tavorite LiCoSO4F by r²SCAN -> a-axis length 5.160 Å, unit-cell edge length b 5.412 Å, length of lattice vector c 7.196 Å
tetragonal Mg2Pd8Zn (P4/mmm) by optPBE-vdW -> density of states within about 0.4 eV of the Fermi energy 0.758 states/eV per atom, isotropic shear modulus μ (Hill approximation) 31.37 GPa, VRH-averaged elastic modulus E 86.64 GPa, single-crystal elastic constant C11 143.4 GPa, single-crystal elastic constant C12 113.1 GPa, single-crystal elastic constant C13 112.3 GPa
tetragonal MgMnGe (P4/nmm), (100) slab, 3.8 Å thick film by r²SCAN -> density of states within about 0.2 eV of the Fermi energy 0.599 states/eV per atom, spin polarization P close to the Fermi level -10.77 %, maximum atom-resolved spin moment 3.490 Bohr magnetons
SnO (P212121), (010) surface, 10.9 Å film by r²SCAN+D3(BJ)-ATM -> EA 3.69 eV [experiment: SnO (P4/nmm): electron affinity = 3.8 eV (printed film about 4 nm thick, UPS)]
orthorhombic Mo2WPt6Cu3 (Cmmm) by GGA-PBEsol -> density of states within about 0.4 eV of the Fermi energy 0.541 states/eV per atom, isotropic shear modulus μ (Hill approximation) 121.1 GPa, VRH-averaged elastic modulus E 313.8 GPa, maximum zone-centre vibrational frequency of the computational cell 239.6 1/cm, mixing enthalpy with respect to P4/mmm WPt2Cu and P4/mmm MoPt2Cu -1.717 meV/atom, polycrystalline Poisson's ratio ν (Hill average) 0.295
V4Pd5 (I4/mmm), (001) surface, 7.4 Å film by r²SCAN -> density of states within about 0.2 eV of the Fermi energy 0.867 states/eV per atom
cubic CaLu2O4 (Fd-3m), neutral vacant O site, vs. pure elements, 28 atoms/cell by r²SCAN+rVV10 -> defect formation enthalpy ΔH_f 7.07 eV
rhombohedral V5Co8 (R-3m), (10-11) slab, 11.8 Å thick film by GGA-PBEsol (remark: doubtful) -> nearest-neighbor distance averaged over all atoms 2.331 Å, height difference between the highest and lowest nuclei in the film 11.16 Å, shortest interatomic distance d_min 2.233 Å
orthorhombic Zr6NO2 (Pnnm), neutral interstitial N, cell size N_atoms = 36 by r²SCAN -> density of states within about 0.4 eV of the Fermi energy 0.495 states/eV per atom
vacancy-ordered double perovskite Rb2HfCl6 (Fm-3m), (111) surface, 17.5 Å film by DFT-LDA (remark: doubtful: it includes the strain energy of another functional's geometry) -> surface formation energy 0.09 J/m^2
Zr4PtSi (P4/mcc), (101) surface, 8.3 Å film by PET-MAD-S 1.6 (machine-learned potential) -> surface formation energy 1.90 J/m^2
2H-CuAlO2 (P6_3/mmc), Ta substitutional on Cu, doped with 12.5% tantalum by r²SCAN+rVV10 -> calculated electronic gap between occupied and empty levels 0.000 eV
monoclinic FeCo2 (C2/m), (001) slab, 15.8 Å thick film by r²SCAN -> magnetization M 2.19 Bohr magnetons per atom
monoclinic Ga3AlBAs5 (Cm), Si substitutional on Ga (site 2 of 3), 1-in-15 replacement by MACE-MPA-0 (machine-learned potential) -> substitutional energy 0.60 eV
rhombohedral Mg2Ni3As (R-3m), Zn substitutional on Ni, 1-in-12 replacement by DFT-LDA -> density of states within about 0.4 eV of the Fermi energy 0.503 states/eV per atom
cubic Sc3SiC (Pm-3m), Ge substitutional on Si, 1-in-7 replacement by GAM -> density of states within about 0.4 eV of the Fermi energy 0.421 states/eV per atom
monoclinic ordered In0.4Al0.6P0.2As0.8 (Cm), (010) slab, 4.1 Å thick film by HSE12 -> valence band maximum below the vacuum level 6.16 eV
Ag2TcBr6, Zn substituting for Ag in a sheet, 1 in 8 by r²SCAN -> vacuum work function 5.94 eV
monoclinic Rb3LuF6 (C2/m), Cl substitutional on F (3-fold site), 1-in-18 replacement by GGA-PBEsol -> substitutional energy 1.84 eV
tetragonal PtNi2CuAl4 (P4mm), (110) slab, 4.1 Å thick film by HSE -> density of states within about 0.2 eV of the Fermi energy 0.255 states/eV per atom
IrRh6Zn (P4/mmm), neutral Rh vacancy (next to 8 Rh and 4 Zn), 32-atom cell by DFT-LDA -> density of states within about 0.4 eV of the Fermi energy 1.135 states/eV per atom
tetragonal FeNi2 (I4_1/amd) by GGA-PBEsol -> lowest ω_opt(Γ) (< 0 if imaginary) 114.6 1/cm
tetragonal CoNi2Zn (I4/mmm), (100) slab, 3.5 Å thick film by PBEsol+SOC (remark: doubtful: it includes the strain energy of another functional's geometry) -> surface formation energy 2.16 J/m^2
tetragonal BeTl2GeTe4 (I-42m), (001) slab, 6.5 Å thick film by HSEsol -> EA 4.27 eV